- O interstitial near the amorphous Al<sub>2</sub>O<sub>3</sub>/amorphous InGaZnO<sub>4</sub> interface, 1.5 Å into the amorphous InGaZnO4 from interface 2, bonded to 1 In + 2 O at charge +2, bonded to 1 Al + 1 Ga + 1 In + 1 Zn at charge -2: HISS (remark: one site in one model; a metastable level in HSE06; includes a wider rearrangement of the stack; not converged with the cell's size; its depth differs with its charge; the same calculation in HSE06 missed its lab check) transition level above valence band of amorphous InGaZnO4 (-1/-2) 1.52 eV
- O interstitial near the amorphous SiO<sub>2</sub>/amorphous InGaZnO<sub>4</sub> interface, 1.2 Å into the amorphous InGaZnO4 from interface 1, bonded to 1 In + 1 O at charge +2, bonded to 2 Ga + 1 In at charge -2: r2SCAN meta-GGA (remark: one site in one model; a metastable level in HSE06; the glass itself may hold the carrier; the defect moves or rebonds away from this site; the same calculation in HSE06 missed its lab check) transition level above valence band of amorphous InGaZnO4 (0/-1) 1.25 eV
- Ga on Hf's site near the interface of amorphous HfO2 on amorphous InGaZnO4, 2.0 Å into the amorphous HfO2 from interface 2, at a site bonded to 6 O: HISS (remark: one site in one model; involves a charge at which the stack's own anions bond to each other; not converged with the cell's size; the same calculation in HSE06 missed its lab check) transition level above valence band of amorphous InGaZnO4 (+1/-1) 2.08 eV